Formula & Space group & Case & Theory & Calculated electronic band gap [eV] \\
\hline
V3C2N & Immm & +0.5% biaxial strain in the (001) plane & rVV10 & 0.00 \\